DFT results

Task: estimate the PBE+D3(BJ) result for Sb replacing S (Sb_S) (site 5 of 5) in trigonal Hf3S5Se (No. 156) (1 in every 20 substituted).
Answer: substitutional energy 3.26 eV

Q: What does r²SCAN give for the neutral Li interstitial (Li_i) in orthorhombic Na2CrO4 (No. 63) (28-atom host supercell)?
A: The total spin magnetic moment of the cell is 1 Bohr magnetons and the maximum spin magnetic moment on a single atom is 0.623 Bohr magnetons.

Q: What does GGA-PBEsol give for a neutral Mo-site vacancy (V_Mo) in cubic Mo6PtAl (No. 200) (32-atom host supercell)?
A: The DOS within ~0.4 eV of E_F is 0.752 states/eV per atom.

Q: What does PBE+D3(BJ) give for a trigonal In6P3SbAs2(10-10) slab (No. 157) (slab thickness = 12.8 Å)?
A: The electron affinity (EA) is 3.80 eV.

Task: estimate the PBE+D3(BJ) result for the (11-20) surface of GeSiCSn (P3m1) (7.4 Å film).
Answer: computed VBM–CBM gap 0.29 eV

Q: What does PET-OMAD-S+D3(BJ) (machine-learned potential) give for rhombohedral Zn2NCl (No. 160)?
A: The lowest zone-center optical phonon frequency (negative if imaginary) is 54.87 cm^-1.

Task: estimate the PBE+D4 result for a zinc-blende CdSe(1 1 0) slab (slab thickness = 8.7 Å).
Answer: ionization potential 5.76 eV
As measured, CdSe (wurtzite, P63mc) has an ionisation energy of 6.62 eV ((110) face, photothreshold).

Q: What does GGA-PBEsol give for In substituting for Pb (next to 1 Se and 5 Te) in Pb3SnSeTe3 (P4/mmm) (1 in 12) (remark: doubtful: it includes the strain energy of another functional's geometry)?
A: The substitutional energy is 0.29 eV.

Q: What does GGA-PBEsol give for orthorhombic Sc3BiO4Se2 (No. 38)?
A: The volume is 15.5 Å3/atom.

Task: estimate the r²SCAN result for In replacing Pb (In_Pb) in orthorhombic Pb2ZrTiO6 (No. 25) (1 in every 8 substituted) (remark: doubtful: it includes the strain energy of another functional's geometry).
Answer: substitutional energy 1.01 eV

Task: estimate the GGA-PBEsol result for a monoclinic NbWSi4(1 0 0) slab (No. 12) (slab thickness = 12.0 Å).
Answer: vacuum work function 4.30 eV

Task: estimate the PET-OMat-S (machine-learned potential) result for a MoPt2-type VPt2(0 1 0) slab (No. 71) (slab thickness = 9.6 Å).
Answer: surface energy σ 2.54 J m⁻²

Task: estimate the GGA-PBEsol result for rhombohedral Nb2CN (No. 166).
Answer: DOS within ~0.2 eV of E_F 0.314 states/eV per atom and average Fermi velocity 7.263 10⁵ m/s

Q: What does GGA-PBE give for the (110) surface of zinc-blende ZnSe (F-43m) (14.2 Å film)?
A: The surface energy σ is 0.31 J m⁻².
In experiments on it, the surface energy is 0.6 J/m² ((110) face, fracture energy, fracture experiments).

Q: What does GGA-PBEsol give for Si substituting for Sb in a sheet of MnBiSbTe4 (1 in 4)?
A: The unit-cell parameter a is 4.179 Å, the z_max − z_min of the atomic positions is 10.72 Å, the doped-site bond distance d_avg, averaged over the 6 nearest neighbours is 2.891 Å and the relative change in area per atom is -2.128 %.

Task: estimate the GGA-PBEsol result for a hexagonal Pt2Si3(0001) slab (No. 194) (slab thickness = 6.0 Å).
Answer: surface energy σ 1.38 J m⁻²